Calculated properties

EuIrGa3 (space group I4mm, tetragonal) was studied in DFT-r2SCAN, where its shear modulus equals 31 GPa and its Young's modulus equals 84 GPa.